Calculated properties

* solid Pd(C9H5F5NO)2 (C9H5F5NO has SMILES [O-]C(=Cc1ccccn1)C(F)(F)C(F)(F)F), 2 formula units per primitive cell of the P21/c molecular crystal: rev-vdW-DF2 lowest optic mode frequency at the Brillouin-zone centre 25 1/cm
* solid Ga2(C3H7S)6 (C3H7S has SMILES CC(C)[S-]), molecular crystal, space group P-1, 1 formula unit per primitive cell, hypothetical packing copied from the Al analogue, an ordered model of a disordered crystal: rev-vdW-DF2 lowest optic mode frequency at the Brillouin-zone centre 35 1/cm
* solid Fe(C8H14NO)2 (C8H14NO has SMILES CC([O-])=CC(C)=NC(C)C), molecular crystal, space group Iba2, 4 formula units per primitive cell: rev-vdW-DF2 lowest optic mode frequency at the Brillouin-zone centre 32 1/cm